First-principles data

- inward diffusion of O at the Si-terminated hexagonal MoSi2(10-11) surface, the most weakly bound atom of an adsorbed layer of 5.6 O atoms/nm² (4 per cell), with the others left on the surface, from its most stable site up to 2.15 Å deep to that 2.15 to 4.3 Å deep: BEEF-vdW on rescaled rev-vdW-DF2 geometries (remark: not checked against measurements; not the effective barrier, as the route passes a lower minimum that would trap the atom) energy of the saddle point relative to the starting site, without zero-point energy 1.68 eV
- outward diffusion of Cl at the Ru(0001) surface, 1.7 Cl atoms/nm², from its most stable site 2.15 to 4.3 Å deep to that on the surface: r2SCAN+rVV10 on rescaled rev-vdW-DF2 geometries (remark: not checked against measurements; metastable, as a structure with a displaced host atom lies over 1 eV lower; the saddle leads to a state with a displaced host atom; not the effective barrier, as the route passes a lower minimum that would trap the atom) energy of the saddle point relative to the starting site, without zero-point energy 0.13 eV
- outward diffusion of F at the Al-terminated γ-TiAl(110) surface, indices of the four-atom cell, the most weakly bound atom of an adsorbed layer of 10.2 F atoms/nm² (7 per cell), with the others left on the surface, from its most stable site up to 2.15 Å deep to that on the surface: BEEF-vdW on rescaled rev-vdW-DF2 geometries (remark: not checked against measurements; metastable, as a structure with another adatom moved lies lower; a lower route may have been missed; not the effective barrier, as the route passes a lower minimum that would trap the atom) energy of the saddle point relative to the starting site, without zero-point energy 0.04 eV
- migration of the H atom deeper into Mo3Si at its Si-terminated (110) surface, 1.5 × 10¹⁴ H atoms/cm², migration from the most favorable site no deeper than 2.15 Å to the most favorable one 2.15–4.3 Å deep: rev-vdW-DF2 (remark: not checked against measurements; not the effective barrier, as the route passes a lower minimum that would trap the atom) energy of the saddle point relative to the starting site, without zero-point energy 0.62 eV
- O diffusing outward at the Si/Ti-terminated (131) surface of TiSi2 in the C54 structure, axes a < b < c, the most weakly bound atom of an adsorbed layer of 9.5 O atoms/nm² (7 per cell), with the others left on the surface, from its most stable site 2.15 to 4.3 Å deep to that up to 2.15 Å deep: rev-vdW-DF2 (remark: not checked against measurements; a lower route may have been missed; not the effective barrier, as the route passes a lower minimum that would trap the atom) energy of the saddle point relative to the starting site, without zero-point energy 0.47 eV
- outward diffusion of N at the Si-terminated tetragonal WSi2(112) surface, 1.2 N atoms/nm², from its most stable site 2.15 to 4.3 Å deep to that up to 2.15 Å deep: RPBE on rescaled rev-vdW-DF2 geometries (remark: not checked against measurements; not the effective barrier, as the route passes a lower minimum that would trap the atom) energy of the saddle point relative to the starting site, without zero-point energy 0.41 eV
- O out-diffusion at the Pd(111) surface, oxygen at 1.7 atoms per nm², moving from its lowest energy minimum at depths of 2.15 to 4.3 Å to its lowest at depths up to 2.15 Å: RPBE on rescaled rev-vdW-DF2 geometries (remark: not checked against measurements; not the effective barrier, as the route passes a lower minimum that would trap the atom) energy of the saddle point relative to the starting site, without zero-point energy 0.90 eV
- P out-diffusion at Al-terminated Al3Ti(110), areal density 1.4 P atoms/nm², from the strongest binding site no more than 2.15 Å below the surface to the strongest one on it: BEEF-vdW on rescaled rev-vdW-DF2 geometries (remark: not checked against measurements; a host atom moved far off its site; metastable, as a structure with a displaced host atom lies over 1 eV lower; the saddle leads to a state with a displaced host atom; not the effective barrier, as the route passes a lower minimum that would trap the atom) energy of the saddle point relative to the starting site, without zero-point energy 0.19 eV